First-principles data

We ran optB86b-vdW on r²SCAN geometries on Mg on Mo's site in Mo3Al (space group Pm-3n) (rich limits set by the pure elements or spontaneous vacancies, ignoring other compounds) (remark: not checked against measurements) and found that its defect formation energy of dissolved Mg, Mo-rich chemical potentials, bulk Mg reference is 1.81 eV and its defect formation energy of dissolved Mg, Al-rich chemical potentials, bulk Mg reference is 1.50 eV. When interstitial He in TiSi2 (space group Cmcm) (most stable site, He next to 5 Si, He taken from He gas) is calculated with RPBE on rescaled r²SCAN geometries (remark: not checked against measurements), the E_sol (no ZPE) is 3.99 eV and the solution energy with zero-point vibrational energy (ZPVE) evaluated at the r2SCAN level is 4.13 eV. When interstitial W in amorphous Si4O5N2 (charge 0, mean over cells' lowest sites) is calculated with r²SCAN (remark: not checked against measurements; a learned potential made the glass), the E_sol vs. bulk W is 4.10 eV and the insertion energy relative to an isolated W atom is -3.82 eV. When Zr on Ru's site in Ru2Al3 (space group I4/mmm) (rich limits set by the pure elements or spontaneous vacancies, ignoring other compounds) is calculated with r²SCAN (remark: not checked against measurements), the defect formation energy of dissolved Zr, Ru-rich chemical potentials, bulk Zr reference is 1.61 eV and the defect formation energy of dissolved Zr, Al-rich chemical potentials, bulk Zr reference is -0.30 eV. We ran RPBE on r²SCAN geometries on interstitial In in amorphous Ru72B28 (relaxed from the largest voids, mean over sites) (remark: not checked against measurements; a learned potential made the glass) and found that its E_sol vs. bulk In is 1.67 eV. When one CO2 molecule in GeSe2 (amorphous) (at one cell's lowest site, centred 3.14 Å from the nearest atom of the undisturbed glass, closest contact C to Se 3.28 Å) is calculated with r²SCAN+rVV10 (remark: not checked against measurements; a learned potential made the glass), the solution energy E_sol (gas-phase reference, negative = bound) is -0.41 eV and the zero-point energy (ZPE) contribution to the energy of solution is 0.01 eV. When interstitial Mg (Mg(i)) in trigonal Ta2N (space group P-31m, No. 162) is calculated with optB86b-vdW on r²SCAN geometries (remark: not checked against measurements), the E_sol(Mg) vs. bulk Mg is 7.85 eV. When Y substituting for Nb (Y(Nb)) in cubic NbC (space group Fm-3m, No. 225) (rich limits set by the pure elements or spontaneous vacancies, ignoring other compounds) is calculated with r²SCAN (remark: not checked against measurements), the defect formation energy of dissolved Y, Nb-rich chemical potentials, bulk Y reference is -0.66 eV and the defect formation energy of dissolved Y, C-rich chemical potentials, bulk Y reference is -0.73 eV. When an extra Pt atom in amorphous Si3N4 (charge +2, Fermi level at mid-gap, mean over cells' lowest sites) is calculated with PBEsol on r²SCAN geometries (remark: not checked against measurements; a learned potential made the glass; the guest binds to a flaw of the glass in some cells), the E_sol vs. bulk Pt is 3.14 eV and the insertion energy relative to an isolated Pt atom is -3.28 eV. When interstitial Zr in amorphous W4N (relaxed from the largest voids, mean over sites) is calculated with RPBE on r²SCAN geometries (remark: not checked against measurements; a learned potential made the glass; the glass settled further at some sites), the E_sol vs. bulk Zr is 0.20 eV. When the bound vacancy–fluorine pair in hexagonal Os (space group P6_3/mmc, No. 194) (F next to 3 Os, including the vacancy's formation, F taken from F2 gas) is calculated with PBEsol on rescaled r²SCAN geometries (remark: not checked against measurements), the E_sol (no ZPE) is 3.26 eV and the solution energy with zero-point vibrational energy (ZPVE) evaluated at the r2SCAN level is 3.29 eV. We ran r²SCAN on Ca substituting for Ta (Ca(Ta)) in hexagonal Ta2AlC (space group P6_3/mmc, No. 194) (remark: not checked against measurements) and found that its dissolution energy of Ca with elemental bulk Ca and Ta as reference states is 1.98 eV. When Al substituting for Si (Al(Si)) in orthorhombic IrSi (space group Pnma, No. 62) (rich limits set by the pure elements or spontaneous vacancies, ignoring other compounds) is calculated with r²SCAN (remark: not checked against measurements), the defect formation energy of dissolved Al, Ir-rich chemical potentials, bulk Al reference is -1.27 eV and the defect formation energy of dissolved Al, Si-rich chemical potentials, bulk Al reference is 0.20 eV. When Ru substituting for N (Ru(N)) in hexagonal TaN (space group P-62m, No. 189) (rich limits set by the pure elements or spontaneous vacancies, ignoring other compounds) is calculated with optB86b-vdW on r²SCAN geometries (remark: not checked against measurements; may not be converged with the cell's size), the defect formation energy of dissolved Ru, Ta-rich chemical potentials, bulk Ru reference is 5.15 eV and the defect formation energy of dissolved Ru, N-rich chemical potentials, bulk Ru reference is 7.83 eV. When an extra La atom in amorphous SiOₓ with x = 1.75 (charge +3, Fermi level at mid-gap, mean over cells' lowest sites) is calculated with PBEsol on r²SCAN geometries (remark: not checked against measurements; the glass is a bond-switching model), the E_sol vs. bulk La is 2.09 eV and the insertion energy relative to an isolated La atom is -2.65 eV. We ran DD-PBE0 on r²SCAN geometries on interstitial Ir in amorphous TiO2 (charge +2, Fermi level at mid-gap, mean over cells' lowest sites) (remark: not checked against measurements; a learned potential made the glass) and found that its insertion energy relative to an isolated Ir atom is -5.60 eV.